DFT results

| Formula | Symmetry | System | Theory | Remark | Result |
|---|---|---|---|---|---|
| wurtzite GaN with Mg on 8.33% of the cation sites and Ti on 8.33% of the cation sites | - | stress-free, one quasi-random Ga40Mg4Ti4N48 cell, single domain | DFT-PBEsol | the same calculation in r2SCAN+rVV10 missed its lab check | piezoelectric constant d33 4.2 pm/V; piezoelectric constant d31 -1.9 pm/V; piezoelectric constant d15 -3.1 pm/V; piezoelectric constant d33,f of a clamped film (along c) 3.02 pm/V |
| reaction Ru(CH3)Cp(CO)2* + H* → RuCp(CO)2* + CH4* on Ru(0001) | - | - | harmonic transition-state theory on rev-vdW-DF2 | this method missed its lab check on barriers; the path may rise further; only an estimate, as no saddle converged | log10 of the forward rate constant in s⁻¹ (200 °C, per site at unit coverages) 0.0; log10 of the forward rate constant in s⁻¹ (300 °C, per site at unit coverages) 2.4; log10 of the forward rate constant in s⁻¹ (400 °C, per site at unit coverages) 4.0; log10 of the backward rate constant in s⁻¹ (300 °C, per site at unit coverages) -6.7 |
| HfZrO4 | Pc | W-for-Hf substitution, net spin 1 μB at charge -3 and 0 μB at charge -4 | HISS | such values missed their lab check | relaxation energy (charge -3, from the geometry of charge -4) 1.32 eV; Huang Rhys factor (charge -3, from the geometry of charge -4) 59; effective phonon energy (charge -3, along the -3/-4 configuration coordinate) 18 meV; relaxation energy (charge -4, from the geometry of charge -3) 0.87 eV; Huang Rhys factor (charge -4, from the geometry of charge -3) 42; effective phonon energy (charge -4, along the -3/-4 configuration coordinate) 15 meV |
| polar orthorhombic (Pca21) Hf0.5Zr0.5O2 with Ta on 6.25% of the cation sites and N on 3.12% of the anion sites | - | stress-free, one quasi-random Hf15Zr15Ta2O62N2 cell | DFT-HSE06 | not checked against measurements | lattice constant a 5.252 Å; lattice constant b 5.036 Å; lattice constant c 5.068 Å |